Q: What does HSE06 give for a V_Pt^{0} center (next to 8 Cu, 1 Ge and 3 Pt) in platinum copper germanide Pt4Cu5Ge [No. 2] (calculated in a cell of 30 atoms)?
A: The DOS near EF (about ±0.4 eV) is 0.241 states/eV per atom.

Task: estimate the SCAN+rVV10 result for magnesium carbodiimide (MgCN2) [No. 194].
Answer: theoretical Eg (direct) 4.599 eV

Q: What does PBEsol give for an O_Cl center in muriate of potash (KCl) (6.25% O-doped)?
A: The net spin magnetization integrated over the cell is 1 Bohr magnetons and the largest atomic spin magnetic moment is 0.525 Bohr magnetons.

Task: estimate the PBEsol result for a V_F^{0} center in rhombohedral caesium lead fluoride (calculated in a cell of 30 atoms).
Answer: net spin magnetization integrated over the cell 1 Bohr magnetons and largest atomic spin magnetic moment 0.067 Bohr magnetons

Q: What does HISS give for a (010)-oriented surface of yttrium nickel germanide Y2NiGe [No. 11] (4.1 Å slab) (remark: doubtful: this k-mesh is coarse for a metal)?
A: The E_vac − E_VBM is 3.0 eV.

Task: estimate the PBEsol result for the cesium bismuth fluoride Cs2BiF6 [No. 164].
Answer: theoretical band gap 0.0 eV

Q: What does LDA give for a neutral Nb-on-Zr antisite in a sheet of HfZrNbS6 (36-atom cell)?
A: The DOS near EF (about ±0.4 eV) is 0.380 states/eV per atom.

Q: What does WC give for a (100)-oriented surface of Nb2Mo intermetallic [No. 139] (8.0 Å slab)?
A: The DOS near EF (about ±0.2 eV) is 1.060 states/eV per atom.

Task: estimate the PET-OMat-S (machine-learned potential) result for a (11-20)-oriented surface of BaNiSn2 intermetallic [No. 166] (6.5 Å slab).
Answer: γ_surf 0.6 J m⁻²

Task: estimate the HSE06 result for a (11-20)-oriented surface of NbAu2Ag intermetallic [No. 160] (5.8 Å slab).
Answer: DOS near EF (about ±0.2 eV) 0.510 states/eV per atom

Task: estimate the r²SCAN result for a Fe_Ni center (next to 3 B and 10 Ni) in trinickel boride (Ni3B) [No. 1] (1/24 substitution).
Answer: DOS near EF (about ±0.4 eV) 0.779 states/eV per atom, spin polarisation in the vicinity of the Fermi level -11.97 %, net spin magnetization integrated over the cell 4.422 Bohr magnetons and largest atomic spin magnetic moment 2.908 Bohr magnetons

Task: estimate the r²SCAN result for Cl substituting for Br in a sheet of Cu2MoBr6 (1 in 24) (remark: doubtful: it includes the strain energy of another functional's geometry).
Answer: substitutional energy -0.3 eV

Q: What does HISS give for a Pd_Pt center in Zr3Pt2AuAl3 intermetallic [No. 157] (1/6 substitution)?
A: The DOS near EF (about ±0.4 eV) is 0.360 states/eV per atom.

Task: estimate the HSE06 result for a (100)-oriented surface of SrRuPF [No. 129] (4.0 Å slab).
Answer: electron affinity χ 3.7 eV

Task: estimate the HSE06+D3 result for a two-dimensional crystal of Hf3S5Te [No. 157] (2L).
Answer: theoretical band gap 1.5 eV

Q: What does PBEsol+DMFT give for CuClI [No. 2]?
A: The theoretical band gap is 0.0 eV.

Task: estimate the LDA result for an In_Ga center in Ni2GaGeO6 [No. 146] (1/4 substitution) (remark: doubtful: it includes the strain energy of another functional's geometry).
Answer: substitutional energy 1.2 eV

Task: estimate the r2SCAN+D3(BJ)+SOC result for the (0001) surface of Ta [P63/mmc] (5.0 Å film).
Answer: electron work function 3.4 eV
Experiment gives Ta (Im-3m) a work function of 4.19 eV (thermionic).

Q: What does r²SCAN give for TaW8 intermetallic [No. 139] (remark: doubtful)?
A: The DOS near EF (about ±0.4 eV) is 0.414 states/eV per atom.

Task: estimate the r²SCAN result for a V_Al^{0} center (next to 4 Cu) in Pt3Cu2Al10 intermetallic [No. 139] (calculated in a cell of 30 atoms).
Answer: mean outward relaxation of the nearest neighbours around the defect 0.012 angstrom and maximum atomic displacement in the host lattice 0.056 angstrom

Task: estimate the PBEsol result for a (001)-oriented surface of rutile hafnium(IV) oxide [No. 136] (4.8 Å slab).
Answer: theoretical Eg (direct) 2.570 eV
In experiments on bulk HfO2 (phase not stated), the smallest direct gap is 5.9 eV.

Q: What does TASK give for EuMoO4Cl [No. 12]?
A: The largest atomic spin magnetic moment is 5.936 Bohr magnetons.

Task: estimate the vdW-DF-C09 result for the (101) surface of NiGe4 [P4/nbm] (7.6 Å film) (remark: doubtful).
Answer: DOS near EF (about ±0.2 eV) 0.303 states/eV per atom

Task: estimate the HSE06 result for a (110)-oriented surface of Ag9Cu intermetallic [No. 123] (4.1 Å slab) (remark: doubtful: it includes the strain energy of another functional's geometry).
Answer: γ_surf 0.9 J m⁻²

Task: estimate the GAM result for a Sn_Ge center in hafnium platinum germanide HfPtGe [No. 62] (1/8 substitution).
Answer: substitutional energy 1.2 eV

Q: What does r2SCAN+rVV10 give for a neutral O interstitial in SrCaHf2O6 [Imm2] (30-atom cell, from the pure elements)?
A: The defect formation energy is 0.8 eV.

Task: estimate the MS-PBEl result for Pb substituting for Ga (next to 1 As, 2 P and 1 Sb) in Ga3PAsSb [Pmn21] (1 in 12) (remark: doubtful: it includes the strain energy of another functional's geometry).
Answer: substitutional energy 1.5 eV

Task: estimate the PBEsol result for Y6Zn5Al [Cmmm].
Answer: lowest optical phonon frequency at Γ (imaginary shown as negative) 56.63 cm-1

Task: estimate the HISS result for Au4SnSiSb2 [No. 74].
Answer: atomic volume 21 Å^3/atom

Task: estimate the AK13 result for a Sb_S center (site 2 of 2) in YPS [No. 62] (1/16 substitution).
Answer: theoretical largest gap near EF 0.402 eV and theoretical HOMO-LUMO gap 0.000 eV

Q: What does PET-MAD-S 1.6+D3(BJ) (machine-learned potential) give for HfSn4SSe9 [No. 8]?
A: The formation energy per atom is -0.7 eV per atom.

Task: estimate the HSE06 result for a (010)-oriented surface of plumbic oxide (PbO2) [No. 58] (12.5 Å slab).
Answer: theoretical Eg (direct) 1.178 eV